First-principles data

formula, symmetry, method, remark, result
NaAlTe2, I-42d, r2SCAN+rVV10, -, mass density 3.84 g cm⁻³; decomposition energy (negative if stable) 8 meV per atom; energy of cohesion 3.27 eV atom⁻¹
HgSb2O6, P-31m, DFT-r2SCAN, -, net magnetic moment μ 0.0 Bohr magnetons per atom
Yb2NiZnSn2(0 1 1) surface, "Pmc21, No. 26", DFT-r2SCAN, "on the Yb2NiSn side of (011), with the saddle 0.28 eV below the gas", NH3 dissociation barrier starting from the gas-phase molecule at the r2SCAN level 0.00 eV
Ir8Pd3Hg3CdGa3Al6, "Pmm2, No. 25", DFT-r2SCAN, -, ΔH_f -0.7 eV atom⁻¹
MnTi2O6, "Cmmm, No. 65", DFT-r2SCAN, -, shear modulus G 122 GPa; E 312 GPa
BeSi4O9, "C2, No. 5", HSEsol, -, calculated minimum direct band gap 7.73 eV; mass density 2.66 g cm⁻³; decomposition energy (negative if stable) 32 meV per atom
wurtzite-derived Mg2SbN3, "Cmc21, No. 36", DFT-r2SCAN, -, ΔH_f -0.5 eV atom⁻¹
YReB4, "Pbam, No. 55", DFT-r2SCAN, -, shear modulus G 204 GPa; E 475 GPa